Computed values

| compound | space group | system | theory | remark | result |
|---|---|---|---|---|---|
| hafnon (hafnium silicate) | - | lanthanum replacing hafnium adjacent to yttrium replacing hafnium (LaHf–YHf), charge 0, spin 1, about C1 symmetry, nucleus: O with 1 Si at 1.62 Å, 1 Hf at 2.15 Å and 1 Y at 2.60 Å, 6.67 Å from the atom with the most spin | DD-PBE0 on HSE06 geometries | the defect's images may have set the spin's place | ¹⁷O hyperfine coupling (A_xx + A_yy + A_zz)/3 -16.9 MHz; axial component of the ¹⁷O hyperfine tensor, (A∥ − A_iso)/2 -39.1 MHz; electric quadrupole interaction constant eQV_zz/h of O-17 -8.51 MHz; Voronoi spin population of the atom 0.475 electrons |
| Si | Fd-3m | interstitial Zr at the 30° Shockley partial, Burgers vector 1/6⟨112⟩, line along ⟨110⟩, glide plane (111), core structure: glide set, with its core atoms paired along the line, one defect per 15.4 Å of line | r²SCAN | this method missed its lab check | binding energy to the dislocation (positive = attractive) at a Fermi level 0.14 eV above the VBM 0.79 eV; binding energy to the dislocation (positive = attractive) at a Fermi level 0.73 eV above the VBM 0.96 eV |